According to r²SCAN, iodine incorporated on the sulfur sublattice (site 4 of 4) in monoclinic RbIn<sub>5</sub>S<sub>8</sub> in No. 12 (sublattice concentration 1/16) has a lattice parameter along the a axis of 19.61 Å, a b-axis length of 3.881 Å, a c-axis length of 9.709 Å, an average distance from the dopant site to its 3 nearest neighbors of 3.089 Å and a change in average atomic volume of 4.844 %.